With r2SCAN+rVV10, we obtain for ZrCl4 adsorbed on Si(111), with one F on each top Si atom (coverage 0.87 per nm², intact) (remark: an idealized termination; at best metastable, as a reacted form is lower in r2SCAN+rVV10) a length of the shortest adsorbate-to-surface Zr-F bond of 2.86 Å and a maximum change in Zr–Cl bond length upon adsorption of 0.009 Å.